DFT results

Compound & Symmetry & Case & Functional & Remark & Result \\
\hline
zinc blende aluminum phosphide & - & As$_{Al}$, net charge +2 e & GGA-PBEsol & - & on-site IFC of As (isotropic) 12.4 eV/Å² \\
wurtzite aluminum nitride & P6$_{3}$mc & As$_{Al}$, zero net charge & GGA-PBEsol & - & minimum principal value of the onsite force-constant tensor Φ$_{ii}$ of the arsenic atom 15.3 eV/Å²; intermediate principal on-site spring constant k$_{mid}$ of arsenic 15.3 eV/Å²; maximum principal value of the onsite force-constant tensor Φ$_{ii}$ of the arsenic atom 18.8 eV/Å² \\
bixbyite indium(III) oxide & - & As$_{O}$, q = +1, As displaced from the lattice site after relaxation & GGA-PBEsol & - & minimum principal value of the onsite force-constant tensor Φ$_{ii}$ of the arsenic atom 8.7 eV/Å²; intermediate principal on-site spring constant k$_{mid}$ of arsenic 14.8 eV/Å²; maximum principal value of the onsite force-constant tensor Φ$_{ii}$ of the arsenic atom 22.5 eV/Å² \\
BN & F-43m & As on N's site, charge +2 & HSE & rough, as its electronic state depends on the k-points; the force constants are rough & minimum principal value of the onsite force-constant tensor Φ$_{ii}$ of the arsenic atom 21.0 eV/Å²; intermediate principal on-site spring constant k$_{mid}$ of arsenic 46.0 eV/Å²; maximum principal value of the onsite force-constant tensor Φ$_{ii}$ of the arsenic atom 46.0 eV/Å² \\
indium gallium zinc oxide & R3m & As$_{Ga}$, ordered cell, defect charge +2 & HSE & its small supercell probably lowers the symmetry & minimum principal value of the onsite force-constant tensor Φ$_{ii}$ of the arsenic atom 32.0 eV/Å²; intermediate principal on-site spring constant k$_{mid}$ of arsenic 44.4 eV/Å²; maximum principal value of the onsite force-constant tensor Φ$_{ii}$ of the arsenic atom 44.4 eV/Å² \\
rock salt magnesium oxide & - & As$_{Mg}$, net charge +3 e & HSE & - & on-site IFC of As (isotropic) 37.6 eV/Å² \\
wurtzite ZnO & P63mc & As on O's site, charge -1 & HSE & - & minimum principal value of the onsite force-constant tensor Φ$_{ii}$ of the arsenic atom 15.4 eV/Å²; intermediate principal on-site spring constant k$_{mid}$ of arsenic 15.6 eV/Å²; maximum principal value of the onsite force-constant tensor Φ$_{ii}$ of the arsenic atom 15.6 eV/Å² \\
baddeleyite-type hafnia & - & As$_{O}$, 3-fold O site, q = -1, relaxed with As off-center & HSE & - & minimum principal value of the onsite force-constant tensor Φ$_{ii}$ of the arsenic atom 10.2 eV/Å²; intermediate principal on-site spring constant k$_{mid}$ of arsenic 12.6 eV/Å²; maximum principal value of the onsite force-constant tensor Φ$_{ii}$ of the arsenic atom 32.4 eV/Å² \\
zinc blende indium phosphide & - & As$_{In}$, zero net charge & r²SCAN & - & on-site IFC of As (isotropic) 7.1 eV/Å² \\
zinc-blende AlAs & F-43m & - & GGA-PBEsol & - & on-site IFC of As (isotropic) 10.4 eV/Å² \\
alpha-Ga2O3 & R-3c & As on O's site, charge -1 & GGA-PBEsol & - & minimum principal value of the onsite force-constant tensor Φ$_{ii}$ of the arsenic atom 12.5 eV/Å²; intermediate principal on-site spring constant k$_{mid}$ of arsenic 25.1 eV/Å²; maximum principal value of the onsite force-constant tensor Φ$_{ii}$ of the arsenic atom 31.8 eV/Å² \\
4H-silicon carbide & - & As$_{C}$, polytype 4H, h site of the C sublattice, defect charge +1 & GGA-PBEsol & - & minimum principal value of the onsite force-constant tensor Φ$_{ii}$ of the arsenic atom 24.6 eV/Å²; intermediate principal on-site spring constant k$_{mid}$ of arsenic 25.1 eV/Å²; maximum principal value of the onsite force-constant tensor Φ$_{ii}$ of the arsenic atom 25.1 eV/Å² \\